When fluorine in an interstitial position in cubic C (space group Fd-3m, no. 227) (charge state -1) is calculated with r²SCAN, the d_NN(F–C) is 1.28 Å, the F–C distance to the 2nd nearest C atom is 1.66 Å, the separation between fluorine and its 3rd closest neighbouring carbon atom is 2.02 Å and the interatomic distance r between F and its 4th–5th closest C atoms is 2.03 Å.